| formula | symmetry | case | functional | remark | me* [m0] |
|---|---|---|---|---|---|
| monoclinic Sn3Si3N8 | C2 | - | DFT-r2SCAN | - | 0.27 |
| monoclinic In2AlTeSe2 | Cm | - | r2SCAN+D3(BJ) | - | 0.16 |
| tetragonal Cs2CuBrCl6 | I4/mmm | under +3% shear between [001] and [100] | DFT-PBEsol | - | 0.25 |
| cubic LiTiIrSn | F-43m | lattice fixed to that of LiHfIrSn | BLYP | - | 0.95 |
| orthorhombic Al2PoTe2 | Imm2 | - | DFT-PBEsol | doubtful | 0.37 |
| trigonal Ca2SF2 | P-3m1 | - | DFT-HSE06 | - | 0.60 |
| C6H2B2Cl2O4 | P-1 | at 2 GPa | vdW-DF2 | - | 1.84 |
| CsKI2O6 | Pm | - | GLLB-SC | - | 0.61 |
| trigonal PbMg5S4Se2 | P3m1 | - | DFT-PBEsol | - | 1.02 |
| orthorhombic CIN | Pmmn | at 1.5 GPa | TASK | - | 1.03 |
| triclinic C6H8N10O10 | P-1 | at 3 GPa | HISS | - | 3.39 |
| β-FeSi2 | - | (100)-plane biaxial strain: +3%, cell clamped out of plane | GLLB-SC | - | 4.23 |